Calculated properties

[ωB97M-V//ωB97X-D3(BJ)] gas-phase dissociation SnMe(OMe)⁺ → SnMe⁺ + OCH3 (remark: not checked against measurements): energy of dissociation at 0 K = 1.95 eV
[RPBE//rev-vdW-DF2] Ru(0001) surface with a 2,4-pentanedionate adlayer, 1.02 nm² cell, acac: acetylacetonate (remark: not checked against measurements; a forced packing, past saturation): adsorbate formation energy, averaged over all adsorbates at 5.9/nm², with respect to CH4(g), H2O(g) and H2(g) = 8.22 eV
[transition-state theory on r2SCAN+rVV10 (no better than guessing on published processes)] bare TiN(100) versus amorphous SiO2 with 4.1 OH per nm², initial uptake of (2,4-dimethylpentadienyl)(ethylcyclopentadienyl)ruthenium after the inhibitor butanethiol (100 Pa; a full layer wherever it stays), precursor partial pressure 10 Pa (remark: this method missed its lab check on sticking probabilities; first steps on ideal surfaces, not a film's selectivity; one patch of a glass that a learned potential made; the slab has a lower form; this approach missed its lab check on selectivity; uptake on SiO2 is rough; uptake on TiN(100) is rough): log10 of the uptake rate on TiN(100) over that on SiO2 at 250 °C = -69.0, log10 of the uptake rate on TiN(100) over that on SiO2 at 350 °C = -58.9
[rev-vdW-DF2//PBE0-D3(BJ)] gas-phase reaction WH2Cp2 → WH2Cp + Cp (remark: not checked against measurements; a ground state's spin is unsure): reaction enthalpy ΔrH at T = 298 K = 543.5 kJ mol⁻¹